{"formula": "aqueous-phase [La(SO4)(H2O)8]+", "case": "capped square antiprismatic, singlet, ligand bound by 1 sulfuryl O; ligand, in any protonation state: sulfate", "xc": "ωB97M-V/SMD//B3LYP-D4 with no outer waters", "WBO for the La–sulfuryl O bond of the ligand": 0.28, "lowest Wiberg index between lanthanum and an aqua ligand": 0.23, "La–H₂O Wiberg bond order (highest value)": 0.27}